Simulation summary

monoclinic ZrO2 (P21/c), C on O's site next to Ca on Zr's site, charge -1, spin 1/2, on the O site with 3 Zr at a mean 2.09 Å, about C1 symmetry, nucleus: Zr with 7 O at 2.05 to 2.27 Å, 3.13 Å from the atom with the most spin / DD-PBE0 on HSE06 geometries (remark: the isotropic part is numerically unsure by about 3 MHz; the isotropic part lacks core polarization) / isotropic hyperfine parameter a for zirconium-91: -16.2 MHz